| Crystal | Space group | System | Functional | Remark | Result |
|---|---|---|---|---|---|
| the aqueous cleavage of the Si-H bond of Si-H at a corner of a ten-atom cage cut from silicon and capped with H, as on a (111) face (a cluster model of silicon) by water | - | 3 further explicit waters, in pure water, associative path | ωB97M-V/SMD//B3LYP-D4 | this method missed its lab check | Gibbs energy barrier at 25 °C (largest rise from the reactants or any minimum reached first) 148.5 kJ/mol; log10 of the Eyring rate per bond in s⁻¹ (25 °C, in pure water) -13.2 |
| amorphous SiO2 surface with an OH density of 4.1 nm⁻² | - | reaction O-H* + HfCl4 → O-HfCl3* + HCl at a full inhibitor layer of butyltrihydroxysilane (bound by Si(nBu)(OH)3 + H* → SiC4H11O2* + H2O; 2.8 per nm²), 1.45 nm² slab cell, gas phase at 10 Pa | transition-state theory on r2SCAN+rVV10 | not checked against measurements; one patch of a glass that a learned potential made; the slab has a lower form; with estimated vibrations | log10 of the prefactor of the reaction from the adsorbed state in s⁻¹ (250 °C) 12.6; log10 of the rate constant of the reaction from the adsorbed state in s⁻¹ (250 °C) 0.3 |
| Si(100)-(2×1) passivated with one H per dimer atom (two per dimer) | - | etch step (*Si)Si(OH)3 + HF(g) → *SiH + SiF(OH)3(g) (HF breaking the last Si-Si back bond; once the site has reacted with 2 H2O), 1.18 nm^2 surface supercell | RPBE//r2SCAN+rVV10 | not checked against measurements | adsorption energy before reaction (negative if bound) -0.23 eV; reaction energy (from the separated reactants to the separated products) -2.07 eV; reaction energy (from the separated reactants to the adsorbed products, before desorption) -1.78 eV; desorption energy of the gaseous product -0.29 eV |
| Ca-Zr co-doped wurtzite GaN with 8.33% Ca and 8.33% Zr on the cation sites | - | zero stress, one Ga40Ca4Zr4N48 special quasirandom structure (SQS) | r²SCAN | not checked against measurements | longitudinal sound speed along c at open circuit 7.32 km/s |
| α-GaN | - | defect pair of a N self-interstitial and an interstitial H atom, charge +1, spin 1/2, about C1 symmetry, nucleus: N with 1 N at 1.34 Å and 2 Ga at 1.91 to 1.92 Å, part of the defect and with the most spin | HSE | - | net p spin on the atom (in its PAW sphere) 0.442 electrons |
| amorphous phase of In-Ga-Zn-O with 1:1:4 cation stoichiometry | - | O atom (neighbours Zn at 1.93 Å (which has 3 O), Zn at 1.96 Å (4 O), In at 2.08 Å (6 O), Zn at 2.25 Å (5 O); 3.24 Å from the defect) at an O vacancy (charge +1; the missing O was bonded to 4 Zn; nearest metals Zn at 1.9 Å, Zn at 1.9 Å, Zn at 2.7 Å, Zn at 2.7 Å and Zn at 3.4 Å) | r²SCAN | not checked against measurements; a learned potential made the glass; it may ionize in a larger cell; this form is never the stable one in HSE06 | isotropic ¹⁷O hyperfine coupling -29.8 MHz; principal ¹⁷O hyperfine value (smallest in size) -23.2 MHz; principal ¹⁷O hyperfine value (middle in size) -23.4 MHz; principal ¹⁷O hyperfine value (largest in size) -42.7 MHz |
| Si3H8(a) → SiH3SiH2SiH2(a) + H(a) on NiSi(111)-Ni/Si | - | - | harmonic transition-state theory on RPBE//rev-vdW-DF2 | the reactant is unbound in this method, so this means little | log10 of the forward rate constant in s⁻¹ (200 °C) 11.1; log10 of the forward rate constant in s⁻¹ (300 °C) 11.2; log10 of the forward rate constant in s⁻¹ (400 °C) 11.3 |
| amorphous phase of In-Ga-Zn-O with 2:2:1 cation stoichiometry | - | In atom (with a share of the trapped electrons; neighbours O at 2.06, 2.14, 2.20 and 2.28 Å; nearest metal In at 2.74 Å; 3.97 Å from the defect) at interstitial H (charge -1; as a hydroxyl; nearest metals In at 2.6 Å, Ga at 2.7 Å, In at 2.8 Å, In at 2.9 Å and In at 2.9 Å) | LAK ΔSCF on r2SCAN geometries | not checked against measurements; a learned potential made the glass; the structure isn't a minimum in HSE06; metals trap two of the electrons, and in HSE06 such forms are almost never as stable as charge +1; includes a lasting rearrangement of the glass; without the cell's charged background, about 0.2 eV higher per unit of positive charge | core-level In 3d binding-energy shift (relative to its element's mean in the defect-free film) -0.32 eV |
| (benzene)(1,3-cyclohexadiene)ruthenium adsorbed on bare θ-TaN(0001), ending in Ta | - | adsorbed as the whole molecule, 1.12 per square nanometre | rev-vdW-DF2 | the same calculation in r2SCAN+rVV10 missed its lab check; partly dissociated, with a bond stretched by over 18%; the surface is metastable, as it has a lower form | adsorption energy (negative if bound) -4.89 eV |
| gas-phase reaction HfI4 + SiH3OSiOSiH3 → Hf(SiI(OSiH3)2)I3 | - | second reactant: a molecular model of a twofold Si, which is a silylene; surface modeled: silica | ωB97M-V//ωB97X-D3(BJ) | not checked against measurements; the new group bends back onto the metal, which a surface may not allow; the bond is only partly broken in the product | reaction enthalpy at 298 K -58.2 kJ/mol; Gibbs energy of reaction at 100 °C and 1 bar 11.2 kJ/mol; Gibbs energy of reaction at 200 °C and 1 bar 30.6 kJ/mol; Gibbs energy of reaction at 300 °C and 1 bar 49.9 kJ/mol; Gibbs energy of reaction at 400 °C and 1 bar 69.2 kJ/mol |
| initial intermediate in aqueous-phase In–Sb bond breaking by H3PO4 in the InCl2(H2O)–SbH2 cluster model of InSb | - | 3 further explicit waters, etchant at 1 mol/L, a path on which the metal first binds the new group; at this point: with the bond whole and a new group other than water on the metal | B3LYP-D4/C-PCM | - | In-Sb distance (bond to the leaving group) 2.778 Å |
| amorphous InGaZnO4 (a-InGaZnO4) | - | O atom (bonded to 1 In, 1 Ga and 1 Zn; 3.01 Å from the defect) at interstitial H (charge -1; as H on metal; nearest metals Ga at 1.7 Å, Zn at 1.7 Å, Ga at 3.0 Å, In at 3.3 Å and Ga at 3.4 Å) | r²SCAN | such values missed their lab check; a learned potential made the glass; the structure isn't a minimum in HSE06; usually not the lowest form at this charge | quadrupole coupling C_Q of ¹⁷O 5.00 MHz; field-gradient asymmetry η 0.28 |
| rutile TiO2 with 1 Hf for Ti in 8 formula units | - | (110) film clamped to the lattice of MoO2, space group Cm, the ideal rutile cell's axes a ≤ b | LDA | the same calculation in PBEsol on the r2SCAN+rVV10 structure missed its lab check; for one orientation of the dopants | optical permittivity along a 6.26; optical permittivity along b 6.26; optical permittivity along c 7.77 |
| crystalline silicon (Fd-3m) with 7.7×10²⁰ cm⁻³ of tellurium impurities occupying 1.56% of the lattice sites | - | neutral dopants on a regular lattice, r2SCAN cell of the dopant-free crystal, SOC off | r²SCAN | the same calculation in HSE06 missed its lab check | calculated change in the band gap (undoped host with as many electrons in jellium) -0.016 eV; optical effective mass (undoped host with as many electrons in jellium) 0.368 m_e; unscreened plasma energy (undoped host with as many electrons in jellium) 2.41 eV |
| La interstitial in amorphous SiBCN with an H content of 8% | - | ensemble mean over amorphous models, lowest-energy site in each | HSE06 on r2SCAN geometries | not checked against measurements; the glass is a bond-switching model; the guest binds to a flaw of the glass in some cells; this method may prefer other sites; a charge between them is left out, as it didn't stay on the guest | transition level above valence band (+3/+1) 1.05 eV |
| Mo | Im-3m | N interstitial at the 1/2⟨111⟩ edge dislocation, b = 1/2⟨111⟩, ξ ∥ ⟨112⟩, (110) glide plane, defect repeated periodically every 7.7 Å along the line | GGA-PBEsol | the same calculation in r2SCAN missed its lab check in other metals | binding energy to the dislocation (positive if they attract) 1.62 eV |
| OH-terminated α-Al2O3(0001) with 15.3 bridging OH nm⁻² | - | band of the O-H stretch of OH bonded to two Al (the lower in wavenumber of 2 such; one mode per cell) at the reacting site before the step O-H* + MoCl5 → O-MoCl4* + HCl, supercell cross-section 1.4 nm² | r2SCAN+rVV10 | - | mean length of the stretching bonds 0.961 Å; Cartesian force constant between the bond's two atoms (along the bond) 49.2 eV/Å² |
| the product complex of the gas-phase silylation Ir(MeCp)(chd) + SiH4 → Ir(SiH3)(chd) + MeCpH | - | singlet; MeCpH: 1-methylcyclopentadiene, chd: 1,3-cyclohexadiene | ωB97M-V//ωB97X-D3(BJ) | not checked against measurements | enthalpy at 298 K relative to the separated reactants -23.6 kJ/mol |
| single gas-phase pair of neutral O and Te atoms | - | for the lowest-energy unrestricted determinant found | scalar-relativistic r2SCAN | - | expectation value of S² (1.1 Å apart) 2.01; expectation value of S² (1.2 Å apart) 2.01; expectation value of S² (1.3 Å apart) 2.01; expectation value of S² (1.4 Å apart) 2.01; expectation value of S² (1.5 Å apart) 2.01; expectation value of S² (1.6 Å apart) 2.01 |
| bare C54-TiSi2(001) | - | reaction MoO2Cl2 → MoO2Cl* + Cl* at a full inhibitor layer of ethanol (bound by EtOH → C2H5O* + H*; 5.1 per nm²), 1.57 nm² cell | r2SCAN+rVV10 | not checked against measurements; from a constrained structure, not a true saddle; the slab has a lower form; the top may be a constrained point on the way into the layer | transition-state energy (relative to the separated reactants) -0.26 eV |
| pseudomorphic Os on bare cubic TaN(100) | - | - | r2SCAN+rVV10 | this method missed its lab check on wetting; includes a change of the substrate itself; a form with a torn or sheared substrate is lower; a soft, vacancy-free slab, unlike the real crystal; the slab's layers can slide, which moves energies by 0.2 eV | energy per atom to add monolayer 3 from the unstrained bulk metal 0.66 eV |
| anatase TiO2(001) surface hydroxylated with 4.7 singly coordinated (terminal) OH per nm² | - | reaction O-H* + MoO2Cl2 → O-MoO2Cl* + HCl (first ligand exchange), periodic surface cell, 1.28 nm² | r2SCAN+rVV10 | a more strongly bound state lies off this path | zero-point correction to the activation barrier (from the adsorbed state) -0.02 eV; zero-point correction to the adsorption energy before reaction 0.04 eV |
| amorphous phase of In-Ga-Zn-O with 4:2:3 cation stoichiometry | - | H atom (of a hydroxyl; nearest O at 0.984 and 1.78 Å; its O has In at 2.24 Å (which has 5 O), In at 2.26 Å (6 O), In at 2.32 Å (6 O)) at interstitial H (charge -1; as a hydroxyl; nearest metals In at 2.3 Å, Zn at 2.5 Å, In at 2.6 Å, Zn at 2.8 Å and In at 2.9 Å) | LAK on r2SCAN geometries | such values missed their lab check, which had only other elements; a learned potential made the glass; metals trap two of the electrons, and in HSE06 such forms are almost never as stable as charge +1; includes a lasting rearrangement of the glass | quadrupole coupling C_Q of ²H 0.237 MHz; field-gradient asymmetry η 0.02 |
| pseudomorphic Ti on V(100) | - | - | r2SCAN+rVV10 | - | biaxial misfit strain (positive if stretched) (against fcc (100) at the same volume per atom) 2.7 % |